Computed values

hydroxylated monoclinic HfO2(-111), with 2.3 terminal OH and 2.3 bridging OH per nm², band of the skeletal bend at S bonded to C and two Hf (mixed with the skeletal bend at Hf bonded to six O and S; skeletal bend at CH2 bonded to C and S; one mode per cell) at the reacting site after the step OH* + EtSH → SEt* + H2O, 1.3 nm² cell
functional: r2SCAN+rVV10
remark: such values missed their lab check in r2SCAN+rVV10; the product may have lower forms
harmonic wavenumber: 375 cm-1
harmonic wavenumber with D in place of H: 345 cm-1

tetragonal CaIr<sub>2</sub>Ge<sub>2</sub> (I4/mmm), cell and coordinates from the r²SCAN meta-GGA
functional: GGA-PBEsol
mean Fermi velocity: 6.89 ×10⁵ m/s

dissociation of adsorbed CH<sub>3</sub>C(C)CCCH<sub>3</sub> into 2 adsorbed CH<sub>3</sub>CC on Ru(10-11)
functional: rev-vdW-DF2
remark: this method missed its lab check
activation barrier from the adsorbed reactant: 0.82 eV

amorphous InGaZnO4, O atom (bonded to 2 In, 1 Ga and 1 Zn; 3.02 Å from the defect) at an O vacancy holding one H (charge -1; as H on metal; the missing O was bonded to 1 Ga and 3 Zn; nearest metals Zn at 1.8 Å, Zn at 1.9 Å, Zn at 2.0 Å, Ga at 3.0 Å and In at 3.3 Å)
functional: LAK on r2SCAN geometries
remark: such values missed their lab check; a learned potential made the glass; it may ionize in a larger cell; metals trap two of the electrons, and in HSE06 such forms are almost never as stable as charge +1
quadrupole coupling C_Q of ¹⁷O: -1.62 MHz

ClF adsorbed on α-cristobalite SiO2(101) with 4.9 single silanols per nm², coverage 0.61 per nm², intact
functional: r2SCAN+rVV10
shortest bond from adsorbate Cl to surface O: 2.25 Å
shortest hydrogen bond (O-H···F, from the surface's H to the acceptor): 1.90 Å
largest change in Cl-F bond length on adsorption: 0.067 Å

wurtzite GaN with B on 16.7% of the cation sites, (0001) film at -2% biaxial strain, one quasi-random Ga40B8N48 cell
functional: r²SCAN
remark: not checked against measurements
electromechanical coupling kt²: 0.1 %

clean α-Al<sub>2</sub>O<sub>3</sub>(0001) surface, surface Al atom (bonded to 3 O, and to Cl of the adsorbate; 0.5 Å above the adsorbate-free surface's top heavy atom) beside reacted Cl2 (split into Cl (on O) and Cl (on Al)), θ = 0.73 nm⁻²
functional: r2SCAN ΔSCF on r2SCAN+rVV10 geometries
remark: its lab check passed, but had no case like this; other products may be lower
core-level Al 2p3/2 binding-energy shift (relative to the substrate's own line): -0.92 eV
initial-state part of the Al 2p3/2 shift (relative to the substrate's own line): -1.26 eV
final-state (screening) part of the Al 2p3/2 shift (relative to the substrate's own line): 0.34 eV

5-atom copper cluster adsorbed on the (2×1)-reconstructed Si(100) surface passivated by one NH<sub>2</sub> and one H per dimer, with all NH<sub>2</sub> aligned on one side of the row, not reacted with the substrate
functional: r2SCAN+rVV10
remark: this method missed its lab check; an atom lies within the surface; may include a change of the surface itself; rests on an intact structure that is metastable against reacting with the surface
energy of the heaped or upright form less the flat-lying form: -0.12 eV

Al-substituted wurtzite Zn<sub>0.67</sub>Mg<sub>0.33</sub>O (cation-site fraction 4.17%) with compensating cation vacancies (cation-site fraction 2.08%), fully relaxed Zn<sub>29</sub>Mg<sub>16</sub>Al<sub>2</sub>O<sub>48</sub> supercell, one special quasi-random structure
functional: r²SCAN
remark: not checked against measurements
longitudinal sound speed along c at open circuit: 6.77 km/s

two-atom system of uncharged I and Tl in free space, lowest electronic state found, classical scattering, repulsive part of the potential, vs. center-of-mass energy
functional: scalar-relativistic ωB97M-V
remark: not checked against measurements
momentum-transfer cross section (at 100 eV): 6.10 Å²
momentum-transfer cross section (at 300 eV): 4.01 Å²
momentum-transfer cross section (at 1000 eV): 2.35 Å²
momentum-transfer cross section (at 3000 eV): 1.30 Å²

gas-phase dissociation Si(vinyl)F3 → SiF3 + C2H3
functional: PBE0-D3(BJ)//ωB97X-D3(BJ)
remark: not checked against measurements
bond dissociation energy at 0 K: 4.46 eV

Cl at the Σ3 (110) twist grain boundary in bcc Mo, substituting for Mo, 2.37 solute atoms per nm²
functional: r2SCAN + Landauer transport
remark: this method missed its lab check on pure metals' clean boundaries; the solute changed the boundary's structure; may not be converged
specific resistance added to the clean boundary's: 0.359 fΩ m²
specific resistance: 1.12 fΩ m²
mean electron reflection probability: 56.4 %
Landauer conductance per area: 0.5043 ×10¹⁵ S/m²